C₃H₃NO₂S₂ in #14 by r2SCAN+rVV10 shifted to the HSE06 gap => long-wavelength limit of the optical refractive index n_∞ 2.07, electronic dielectric constant 4.26, refractive index at a wavelength of 589 nm 2.22, optical anisotropy Δn in the long-wavelength limit 0.726, birefringence at 589 nm 0.987, direct absorption edge (α = 1 μm⁻¹) 3.18 eV